W2Mo9 (space group C2/m) by r2SCAN => interband imaginary permittivity ε″ at 3 eV 25, interband imaginary permittivity ε″ at 5 eV 24
Ba2ZnIn7 (space group P-4m2) by r2SCAN => interband imaginary permittivity ε″ at 0.5 eV 42, interband imaginary permittivity ε″ at 0.75 eV 24, interband imaginary permittivity ε″ at 1 eV 23, interband imaginary permittivity ε″ at 1.25 eV 23, interband imaginary permittivity ε″ at 1.5 eV 28, interband imaginary permittivity ε″ at 2 eV 25
Ni8Si2As (space group C2/m) by r2SCAN => interband imaginary permittivity ε″ at 0.5 eV 67, interband imaginary permittivity ε″ at 0.75 eV 44, interband imaginary permittivity ε″ at 1 eV 35, interband imaginary permittivity ε″ at 1.25 eV 28, interband imaginary permittivity ε″ at 1.5 eV 23, interband imaginary permittivity ε″ at 2 eV 16
ZrPtZn5 (space group P4/mmm) by r2SCAN => interband imaginary permittivity ε″ at 3 eV 13, interband imaginary permittivity ε″ at 5 eV 8.0